Simulation summary

When YAu2ZnGa intermetallic (No. 119) is calculated with DFT (r2SCAN), the Ga-site V_zz is -4.27 ×10²¹ V/m², the EFG asymmetry (Ga) is 0.00, the magnitude of e²qQ/h at the Ga site is 17.7 MHz and the maximum gallium nuclear quadrupole resonance (NQR) frequency is 8.83 MHz.
We ran DFT (r2SCAN) on Ti6RuZn5 intermetallic (No. 65) and found that its Ru-site V_zz is -1.70 ×10²¹ V/m², its EFG asymmetry (Ru) is 0.85, its magnitude of e²qQ/h at the Ru site is 18.9 MHz and its maximum ruthenium nuclear quadrupole resonance (NQR) frequency is 5.12 MHz.
When HfTiMn2 (P4/mmm) is calculated with DFT (r2SCAN), the Hf-site V_zz is -1.05 ×10²¹ V/m², the EFG asymmetry (Hf) is 0.00, the magnitude of e²qQ/h at the Hf site is 85.7 MHz, the maximum hafnium nuclear quadrupole resonance (NQR) frequency is 18.4 MHz, the Ti-site V_zz is 0.55 ×10²¹ V/m² and the EFG asymmetry (Ti) is 0.00.
When the nickel gallium germanide Ni4GaGe3 (No. 8) is calculated with DFT (r2SCAN), the Ga-site V_zz is -11.6 ×10²¹ V/m², the EFG asymmetry (Ga) is 0.23, the magnitude of e²qQ/h at the Ga site is 48.0 MHz and the maximum gallium nuclear quadrupole resonance (NQR) frequency is 24.2 MHz.
When bismuth selenide (No. 164) is calculated with r²SCAN+rVV10, the Bi-site V_zz is 0.78 ×10²¹ V/m², the EFG asymmetry (Bi) is 0.00, the magnitude of e²qQ/h at the Bi site is 7.97 MHz and the maximum bismuth nuclear quadrupole resonance (NQR) frequency is 1.33 MHz.
When Ta2Nb4Mo (P-1) is calculated with DFT (r2SCAN), the Ta-site V_zz is -3.44 ×10²¹ V/m², the EFG asymmetry (Ta) is 0.79, the magnitude of e²qQ/h at the Ta site is 263 MHz, the maximum tantalum nuclear quadrupole resonance (NQR) frequency is 52.7 MHz, the Mo-site V_zz is 1.68 ×10²¹ V/m² and the EFG asymmetry (Mo) is 0.92.
We ran DFT (r2SCAN) on Pd6ZnIn3 intermetallic (No. 11) and found that its Zn-site V_zz is -1.55 ×10²¹ V/m², its EFG asymmetry (Zn) is 0.65, its magnitude of e²qQ/h at the Zn site is 4.57 MHz and its maximum zinc nuclear quadrupole resonance (NQR) frequency is 1.28 MHz.
When strontium magnesium molybdate double perovskite (No. 14) is calculated with DFT (r2SCAN), the Sr-site V_zz is -2.49 ×10²¹ V/m², the EFG asymmetry (Sr) is 0.13, the magnitude of e²qQ/h at the Sr site is 18.4 MHz, the maximum strontium nuclear quadrupole resonance (NQR) frequency is 3.06 MHz, the Mg-site V_zz is 0.093 ×10²¹ V/m² and the EFG asymmetry (Mg) is 0.59.
When the titanium manganese phosphide Ti3Mn4P4 (No. 71) is calculated with DFT (r2SCAN), the Mn-site V_zz is 0.32 ×10²¹ V/m², the EFG asymmetry (Mn) is 0.53, the magnitude of e²qQ/h at the Mn site is 2.52 MHz and the maximum manganese nuclear quadrupole resonance (NQR) frequency is 0.720 MHz.
We ran DFT (r2SCAN) on YMgNi4Sn2 (R-3m) and found that its Sn-site V_zz is 10.2 ×10²¹ V/m² and its EFG asymmetry (Sn) is 0.00.
When the barium silver fluoride Ba3AgF7 (No. 63) is calculated with DFT (r2SCAN), the Ag-site V_zz is 4.46 ×10²¹ V/m² and the EFG asymmetry (Ag) is 0.75.
When NaLiRuCl6 (P-31c) is calculated with DFT (r2SCAN), the Na-site V_zz is -0.24 ×10²¹ V/m², the EFG asymmetry (Na) is 0.52, the magnitude of e²qQ/h at the Na site is 0.615 MHz, the maximum sodium nuclear quadrupole resonance (NQR) frequency is 0.321 MHz, the Li-site V_zz is 0.016 ×10²¹ V/m² and the EFG asymmetry (Li) is 0.09.
We ran DFT (r2SCAN) on Ba6Ru2ON6 (No. 148) and found that its Ba-site V_zz is -9.66 ×10²¹ V/m², its EFG asymmetry (Ba) is 0.59, its magnitude of e²qQ/h at the Ba site is 55.1 MHz, its maximum barium nuclear quadrupole resonance (NQR) frequency is 29.1 MHz, its Ru-site V_zz is 4.91 ×10²¹ V/m² and its EFG asymmetry (Ru) is 0.00.
When K3TaPo4 (No. 217) is calculated with r²SCAN+rVV10, the K-site V_zz is -1.78 ×10²¹ V/m², the EFG asymmetry (K) is 0.00, the magnitude of e²qQ/h at the K site is 2.60 MHz, the maximum potassium nuclear quadrupole resonance (NQR) frequency is 1.30 MHz, the Ta-site V_zz is 0.00 ×10²¹ V/m² and the Po-site V_zz is 9.46 ×10²¹ V/m².
We ran r²SCAN+U on the barium calcium nickel fluoride BaCaNiF6 (No. 163) and found that its Ba-site V_zz is -4.72 ×10²¹ V/m², its EFG asymmetry (Ba) is 0.00, its magnitude of e²qQ/h at the Ba site is 26.9 MHz, its maximum barium nuclear quadrupole resonance (NQR) frequency is 13.5 MHz, its Ca-site V_zz is 2.19 ×10²¹ V/m² and its EFG asymmetry (Ca) is 0.00.
When Cs2EuAt4 (I4/mmm) is calculated with r²SCAN+rVV10, the Cs-site V_zz is -2.14 ×10²¹ V/m², the EFG asymmetry (Cs) is 0.00, the magnitude of e²qQ/h at the Cs site is 0.177 MHz, the maximum cesium nuclear quadrupole resonance (NQR) frequency is 0.038 MHz, the Eu-site V_zz is -2.64 ×10²¹ V/m² and the EFG asymmetry (Eu) is 0.00.